Compound & Symmetry & System & Theory & Remark & Result & experiment \\
\hline
TaNbAsP & Imm2, No. 44 & (010)-oriented surface, 8.5-Å-thick slab & GGA-PBE & - & electron work function 4.69 eV & - \\
tetragonal perovskite SrHfO₃ & - & - & GGA-PBEsol & - & calculated electronic band gap 3.93 eV & SrHfO3 (cubic perovskite, Pm-3m): band gap 6.1 eV \\
Y4Sb2S3 & P-6m2 & - & GGA-PBE & doubtful: the k-points may have missed a band edge, or a crossing of bands & calculated highest occupied to lowest unoccupied eigenvalue gap 0.085 eV & - \\
TiVGe₂Si₂ & F222, No. 22 & - & r²SCAN & - & calculated electronic band gap 0.00 eV & - \\
W₂CoB₂ & Immm, No. 71 & (100)-oriented surface, 7.9-Å-thick slab & MACE-MPA-0 (machine-learned potential) & - & E_surf 3.95 J/m² & - \\
ordered GaSe₀.₅S₀.₅ & P-6m2, No. 187 & - & HSE03 & - & calculated widest DOS gap near the Fermi level EF 1.896 eV; calculated highest occupied to lowest unoccupied eigenvalue gap 1.896 eV & - \\
H₂Al₂SO₃ & - & freestanding sheet & PET-OMat-S (machine-learned potential) & doubtful: the cell and its end members may not have kept one structure & mixing energy relative to isostructural HAlO₂ and HAlS₂ sheets 22.49 meV atom⁻¹ & - \\
LaAgOS & P4/nmm, No. 129 & (100)-oriented surface, 4.1-Å-thick slab & r²SCAN & - & ionization energy 4.92 eV & - \\
TaW₃Se₈ & P-6m2, No. 187 & v_Se× defect (site 2 of 4), 36-atom host supercell, chemical potentials taken from the elemental phases & PET-OMAD-S (machine-learned potential) & doubtful: it includes the strain energy of another functional's geometry & defect formation energy 3.33 eV & - \\
AlBN₂ & - & freestanding sheet & GGA-PBEsol & - & ionization energy 5.32 eV & - \\
Ti₄Ru₅Ni & P4/mmm, No. 123 & Fe_Ru defect (next to 4 Ni, 6 Ru and 4 Ti), 10% Fe doping & GGA-PBEsol & - & density of states within about 0.4 eV of the Fermi energy 0.691 states/eV per atom; spin polarisation near the Fermi level -25.30 %; total magnetization of the cell 4.519 μ_B; largest local magnetic moment (spin contribution) 2.381 μ_B & - \\
In2NAs & R3m & (11-20) surface, 7.7 Å film & GGA-PBEsol & - & EA 4.50 eV & - \\
TiNbRu₂ & P4/mmm, No. 123 & (110)-oriented surface, 8.6-Å-thick slab & revPBE & doubtful: it includes the strain energy of another functional's geometry & E_surf 2.02 J/m² & - \\
MoReS₄ & Pmma, No. 51 & - & rev-vdW-DF2 & - & formation energy from the elements -0.80 eV per atom & - \\
LaCuOSe & P4/nmm, No. 129 & (100)-oriented surface, 6.0-Å-thick slab & HSE03 & - & calculated direct gap Eg,dir 1.738 eV & bulk LaCuOSe (tetragonal, P4/nmm): band gap 2.82 eV (direct) \\
ordered Sn₀.₂₅Ge₀.₇₅ & R3m, No. 160 & (11-20)-oriented surface, 8.5 Å film with H-terminated surfaces & r²SCAN & - & EA 3.75 eV & - \\